| compound | symmetry | functional | CBM effective mass [mₑ] |
|---|---|---|---|
| C5H22B11NSn | P-1 | r2SCAN+rVV10 | 6.60 |